crystal & system & theory & remark & result \\
\hline
aqueous cleavage of the B-O bond of [BF3-OSiH3]⁻ (a cluster model of borosilicate glass) by water (helped by H3PO4) & 3 further explicit waters, etchant at 1 mol/L, direct path with no adduct & ωB97M-V/SMD//B3LYP-D4 & this method missed its lab check; the change with temperature is unreliable & Gibbs energy of activation at 80 °C taken as the largest increase from the reactants or any preceding minimum 130.0 kJ mol⁻¹; log10 of the per-bond transition state theory rate in s⁻¹ at 80 °C in 1 M etchant -6.4; Gibbs energy of activation at 160 °C taken as the largest increase from the reactants or any preceding minimum 142.6 kJ mol⁻¹; log10 of the per-bond transition state theory rate in s⁻¹ at 160 °C in 1 M etchant -4.2 \\
wet-etch step in which HF in water breaks the Si-O bond of the SiO$_2$ cluster model Si(OH)$_3$-OSi(OH)$_3$ & 2 further explicit waters, etchant at 1 mol/L, associative path & ωB97M-V/SMD//B3LYP-D4 & this method missed its lab check; the change with temperature is unreliable & Gibbs energy of activation at 80 °C taken as the largest increase from the reactants or any preceding minimum 68.6 kJ mol⁻¹; log10 of the per-bond transition state theory rate in s⁻¹ at 80 °C in 1 M etchant 2.7 \\
HF-mediated Al–As bond scission in the AlAs model cluster AlCl2(H2O)-AsH2 in water & adduct-free direct pathway, 1 M etchant, 3 added explicit waters & ωB97M-V/SMD//B3LYP-D4 & this method missed its lab check; the change with temperature is unreliable; the metal has fewer neighbors than in many solids, so may react far more easily than its film; the metal may hold too few waters; ωB97M-V's barriers on metals are below measured ones & Gibbs energy of activation at 80 °C taken as the largest increase from the reactants or any preceding minimum 66.8 kJ mol⁻¹; log10 of the per-bond transition state theory rate in s⁻¹ at 80 °C in 1 M etchant 3.0 \\
the aqueous cleavage of the Si-N bond of Si(NH2)(OH)2-N(SiH3)2 (a cluster model of silicon nitride) by H2PO4⁻ & 3 further explicit waters, etchant at 1 mol/L, associative path & ωB97M-V/SMD//B3LYP-D4 & this method missed its lab check; the change with temperature is unreliable; probably overstates the barrier, as another protonated group would leave first; ωB97M-V's Si-N barriers are far below those from measured etch rates & Gibbs energy of activation at 80 °C taken as the largest increase from the reactants or any preceding minimum 40.4 kJ mol⁻¹; log10 of the per-bond transition state theory rate in s⁻¹ at 80 °C in 1 M etchant 6.9; Gibbs energy of activation at 160 °C taken as the largest increase from the reactants or any preceding minimum 55.1 kJ mol⁻¹; log10 of the per-bond transition state theory rate in s⁻¹ at 160 °C in 1 M etchant 6.3 \\
aqueous-phase Si–N bond cleavage by H2O in the silicon nitride model cluster Si(NH$_2$)$_2$(OH)-NHSiH$_3$ & no further explicit waters, etchant at 1 mol/L, associative path & ωB97M-V/SMD//B3LYP-D4 & this method missed its lab check; the change with temperature is unreliable; probably overstates the barrier, as another protonated group would leave first; ωB97M-V's Si-N barriers are far below those from measured etch rates & Gibbs energy of activation at 80 °C taken as the largest increase from the reactants or any preceding minimum 100.8 kJ mol⁻¹; decadic logarithm of the Eyring–Polanyi rate per bond in s⁻¹ at 80 °C in neat water -2.0; Gibbs energy of activation at 160 °C taken as the largest increase from the reactants or any preceding minimum 107.9 kJ mol⁻¹; decadic logarithm of the Eyring–Polanyi rate per bond in s⁻¹ at 160 °C in neat water -0.1 \\
Si–N bond cleavage in Si(NHSiH$_3$)$_2$(NH$_2$)-NH$_2$ (a silicon nitride cluster model) by HF$_2$⁻ with NH$_4$⁺ in aqueous solution & 3 further explicit waters, etchant at 1 mol/L, its parts already together, associative path & ωB97M-V/SMD//B3LYP-D4 & this method missed its lab check; the change with temperature is unreliable; ωB97M-V's Si-N barriers are far below those from measured etch rates & effective activation Gibbs energy at 80 °C (maximum rise above the lowest preceding minimum, reactants and off-path minima included) 33.5 kJ mol⁻¹; log10 of the pseudo-first-order Eyring rate constant per bond in s⁻¹ at 80 °C and 1 mol/L preassociated etchant 7.9 \\
aqueous-phase scission of the silicon–oxygen bond in Si(OH)$_2$F-OSiH$_3$ (a molecular model for SiO$_2$) by the F⁻ ion & no further explicit waters, etchant at 1 mol/L, associative path & ωB97M-V/SMD//B3LYP-D4 & this method missed its lab check; the change with temperature is unreliable; with so few waters the barrier may be far off & Gibbs energy of activation at 80 °C taken as the largest increase from the reactants or any preceding minimum 70.4 kJ mol⁻¹; log10 of the per-bond transition state theory rate in s⁻¹ at 80 °C in 1 M etchant 2.5 \\
acidic Si–O hydrolysis (cluster: Si(CH$_3$)(OH)$_2$-OSiH$_3$, model for: low-k SiCOH, etchant: aq. H$_3$O⁺) & 4 further explicit waters, etchant at 1 mol/L, associative path & ωB97M-V/SMD//B3LYP-D4 & this method missed its lab check; the change with temperature is unreliable; probably too high, as the hydronium must stay beside the bond & Gibbs energy of activation at 80 °C taken as the largest increase from the reactants or any preceding minimum 94.4 kJ mol⁻¹; log10 of the per-bond transition state theory rate in s⁻¹ at 80 °C in 1 M etchant -1.1; Gibbs energy of activation at 160 °C taken as the largest increase from the reactants or any preceding minimum 110.8 kJ mol⁻¹; log10 of the per-bond transition state theory rate in s⁻¹ at 160 °C in 1 M etchant -0.4 \\
HF-induced Si–C bond scission in Si(CH$_3$)(OH)$_2$–CH$_3$ (low-k OSG cluster model) in water & 3 further explicit waters, etchant at 1 mol/L, dissociative path & ωB97M-V/SMD//B3LYP-D4 & this method missed its lab check; the change with temperature is unreliable & Gibbs energy of activation at 80 °C taken as the largest increase from the reactants or any preceding minimum 176.4 kJ mol⁻¹; log10 of the per-bond transition state theory rate in s⁻¹ at 80 °C in 1 M etchant -13.2 \\
the aqueous cleavage of the Si-O bond of Si(CF3)(OH)2-OSiH3 (a cluster model of a low-k film or a silane's monolayer) by water (helped by H3PO4) & 3 further explicit waters, etchant at 1 mol/L, associative path & ωB97M-V/SMD//B3LYP-D4 & this method missed its lab check; the change with temperature is unreliable & Gibbs energy of activation at 80 °C taken as the largest increase from the reactants or any preceding minimum 67.2 kJ mol⁻¹; log10 of the per-bond transition state theory rate in s⁻¹ at 80 °C in 1 M etchant 2.9; Gibbs energy of activation at 160 °C taken as the largest increase from the reactants or any preceding minimum 87.2 kJ mol⁻¹; log10 of the per-bond transition state theory rate in s⁻¹ at 160 °C in 1 M etchant 2.4 \\
aqueous cleavage of the Si-O bond of Si(OH)2-O in the ring Si(OH)2O(SiH2O)4 (a cluster model of SiO2) by HF with HCl & 3 further explicit waters, etchant at 1 mol/L, its parts already together, associative path & ωB97M-V/SMD//B3LYP-D4 & this method missed its lab check; the change with temperature is unreliable & Gibbs energy of activation at 80 °C taken as the largest increase from the reactants or any preceding minimum 67.3 kJ mol⁻¹; log10 of the pseudo-first-order Eyring rate constant per bond in s⁻¹ at 80 °C and 1 mol/L preassociated etchant 2.9 \\
cleavage of the Si–H bond in the SiH(SiH$_3$)F–H cluster model of silicon by F⁻ in aqueous solution & 3 further explicit waters, etchant at 1 mol/L, associative path & ωB97M-V/SMD//B3LYP-D4 & this method missed its lab check; the change with temperature is unreliable & Gibbs energy of activation at 80 °C taken as the largest increase from the reactants or any preceding minimum 100.9 kJ mol⁻¹; log10 of the per-bond transition state theory rate in s⁻¹ at 80 °C in 1 M etchant -2.1 \\
the aqueous cleavage of the Sn-O bond of Sn(OH)3-OSn(OH)3 (a cluster model of SnO2) by F⁻ & 4 further explicit waters, etchant at 1 mol/L, a path on which the metal first binds the new group & ωB97M-V/SMD//B3LYP-D4 & this method missed its lab check; the change with temperature is unreliable; the metal has fewer neighbors than in many solids, so may react far more easily than its film; the metal may hold too few waters; ωB97M-V's barriers on metals are below measured ones; forms with a further bridge, which can be much lower, were left out & Gibbs energy of activation at 80 °C taken as the largest increase from the reactants or any preceding minimum 56.8 kJ mol⁻¹; log10 of the per-bond transition state theory rate in s⁻¹ at 80 °C in 1 M etchant 4.5 \\
HCl-mediated Al–O bond scission in the Al2O3 model cluster AlCl2(H2O)-OAl(OH)2(H2O) in water & via initial addition of the incoming ligand to the metal, 1 M etchant as a preformed complex, 3 added explicit waters & ωB97M-V/SMD//B3LYP-D4 & this method missed its lab check; the change with temperature is unreliable; the metal has fewer neighbors than in many solids, so may react far more easily than its film; the metal may hold too few waters; ωB97M-V's barriers on metals are below measured ones; forms with a further bridge, which can be much lower, were left out & Gibbs energy of activation at 80 °C taken as the largest increase from the reactants or any preceding minimum 61.0 kJ mol⁻¹; log10 of the pseudo-first-order Eyring rate constant per bond in s⁻¹ at 80 °C and 1 mol/L preassociated etchant 3.9 \\
the aqueous cleavage of the Ge-O bond of Ge(OH)3-OSiH3 (a cluster model of SiGe's oxide) by water & 2 further explicit waters, in pure water, associative path & ωB97M-V/SMD//B3LYP-D4 & this method missed its lab check; the change with temperature is unreliable & Gibbs energy of activation at 80 °C taken as the largest increase from the reactants or any preceding minimum 74.2 kJ mol⁻¹; decadic logarithm of the Eyring–Polanyi rate per bond in s⁻¹ at 80 °C in neat water 1.9; Gibbs energy of activation at 160 °C taken as the largest increase from the reactants or any preceding minimum 91.4 kJ mol⁻¹; decadic logarithm of the Eyring–Polanyi rate per bond in s⁻¹ at 160 °C in neat water 1.9 \\
aqueous-phase oxidation of SiF$_3$-SiH$_2$OH (a model cluster for silicon) by HO$_2$⁻ at the Si-Si bond & 3 further explicit waters, etchant at 1 mol/L, multistep oxidation & ωB97M-V/SMD//B3LYP-D4 & this method missed its lab check; the change with temperature is unreliable & effective activation Gibbs energy at 80 °C (maximum rise above the lowest preceding minimum, reactants and off-path minima included) 67.2 kJ mol⁻¹; log10 of the per-bond transition state theory rate in s⁻¹ at 80 °C in 1 M etchant 2.9 \\
hydrolysis of the Si-P bond of Si(OH)$_3$-PH$_2$ (a cluster model of phosphorus-doped silicon) in aqueous solution & 3 further explicit waters, in pure water, associative path & ωB97M-V/SMD//B3LYP-D4 & this method missed its lab check; the change with temperature is unreliable & Gibbs energy of activation at 80 °C taken as the largest increase from the reactants or any preceding minimum 97.4 kJ mol⁻¹; decadic logarithm of the Eyring–Polanyi rate per bond in s⁻¹ at 80 °C in neat water -1.5; Gibbs energy of activation at 160 °C taken as the largest increase from the reactants or any preceding minimum 112.8 kJ mol⁻¹; decadic logarithm of the Eyring–Polanyi rate per bond in s⁻¹ at 160 °C in neat water -0.7 \\
H$_2$O$_2$ cleavage of the Ga-N bond in GaCl$_2$(H$_2$O)-NHGa(OH)$_2$(H$_2$O), a cluster model of GaN, in aqueous solution, with the O-O bond of H$_2$O$_2$ left intact & 3 further explicit waters, etchant at 1 mol/L, a path on which the metal first binds the new group & ωB97M-V/SMD//B3LYP-D4 & this method missed its lab check; the change with temperature is unreliable; the metal has fewer neighbors than in many solids, so may react far more easily than its film; the metal may hold too few waters; ωB97M-V's barriers on metals are below measured ones; forms with a further bridge, which can be much lower, were left out & Gibbs energy of activation at 80 °C taken as the largest increase from the reactants or any preceding minimum 82.3 kJ mol⁻¹; log10 of the per-bond transition state theory rate in s⁻¹ at 80 °C in 1 M etchant 0.7 \\
Si–N bond cleavage in the silicon nitride cluster model Si(NHSiH$_3$)(NH$_2$)$_2$-NHSiH$_3$ by F⁻ with NH$_4$⁺ in aqueous solution & 3 further explicit waters, etchant at 1 mol/L, its parts already together, associative path & ωB97M-V/SMD//B3LYP-D4 & this method missed its lab check; the change with temperature is unreliable; probably overstates the barrier, as another protonated group would leave first; ωB97M-V's Si-N barriers are far below those from measured etch rates & effective activation Gibbs energy at 80 °C (maximum rise above the lowest preceding minimum, reactants and off-path minima included) 59.7 kJ mol⁻¹; log10 of the pseudo-first-order Eyring rate constant per bond in s⁻¹ at 80 °C and 1 mol/L preassociated etchant 4.0 \\
the aqueous cleavage of the Si-O bond of Si(OSiH3)2(OH)-OH (a cluster model of SiO2) by HF with HCl & 3 further explicit waters, etchant at 1 mol/L, its parts already together, associative path & ωB97M-V/SMD//B3LYP-D4 & this method missed its lab check; the change with temperature is unreliable & Gibbs energy of activation at 80 °C taken as the largest increase from the reactants or any preceding minimum 68.3 kJ mol⁻¹; log10 of the pseudo-first-order Eyring rate constant per bond in s⁻¹ at 80 °C and 1 mol/L preassociated etchant 2.8 \\
Si–N bond cleavage in Si(NH$_2$)F$_2$-NHSiH$_3$ (a silicon nitride cluster model) by OH⁻ with N(CH$_3$)$_4$⁺ in aqueous solution & 3 further explicit waters, etchant at 1 mol/L, its parts already together, associative path & ωB97M-V/SMD//B3LYP-D4 & this method missed its lab check; the change with temperature is unreliable; ωB97M-V's Si-N barriers are far below those from measured etch rates & Gibbs energy of activation at 80 °C taken as the largest increase from the reactants or any preceding minimum 62.1 kJ mol⁻¹; log10 of the pseudo-first-order Eyring rate constant per bond in s⁻¹ at 80 °C and 1 mol/L preassociated etchant 3.7 \\
acidic Si–N hydrolysis (cluster: SiF$_3$-NHCH$_3$, model for: SiCN, etchant: aq. H$_3$O⁺) & 3 further explicit waters, etchant at 1 mol/L, associative path & ωB97M-V/SMD//B3LYP-D4 & this method missed its lab check; the change with temperature is unreliable; probably too high, as the hydronium must stay beside the bond; ωB97M-V's Si-N barriers are far below those from measured etch rates & effective activation Gibbs energy at 80 °C (maximum rise above the lowest preceding minimum, reactants and off-path minima included) 64.8 kJ mol⁻¹; log10 of the per-bond transition state theory rate in s⁻¹ at 80 °C in 1 M etchant 3.3; effective activation Gibbs energy at 160 °C (maximum rise above the lowest preceding minimum, reactants and off-path minima included) 69.7 kJ mol⁻¹; log10 of the per-bond transition state theory rate in s⁻¹ at 160 °C in 1 M etchant 4.5 \\
aqueous-phase F⁻ plus NH$_4$⁺ step cleaving the Ge-Ge bond of GeH(GeH$_3$)$_2$-GeH$_3$ (cluster representation of germanium) & 3 further explicit waters, etchant at 1 mol/L, its parts already together, direct path with no adduct & ωB97M-V/SMD//B3LYP-D4 & this method missed its lab check; the change with temperature is unreliable; ωB97M-V's barriers for Ge and SiGe are far above those from measured etch rates & Gibbs energy of activation at 80 °C taken as the largest increase from the reactants or any preceding minimum 167.8 kJ mol⁻¹; log10 of the pseudo-first-order Eyring rate constant per bond in s⁻¹ at 80 °C and 1 mol/L preassociated etchant -12.0 \\
Si–N bond-breaking step in the wet etching of SiCN (modeled by the Si(CH$_2$SiH$_3$)(OH)$_2$-NHSiH$_3$ cluster) by aqueous HF with HCl & 3 further explicit waters, etchant at 1 mol/L, its parts already together, associative path & ωB97M-V/SMD//B3LYP-D4 & this method missed its lab check; the change with temperature is unreliable; ωB97M-V's Si-N barriers are far below those from measured etch rates & Gibbs energy of activation at 80 °C taken as the largest increase from the reactants or any preceding minimum 32.6 kJ mol⁻¹; log10 of the pseudo-first-order Eyring rate constant per bond in s⁻¹ at 80 °C and 1 mol/L preassociated etchant 8.0 \\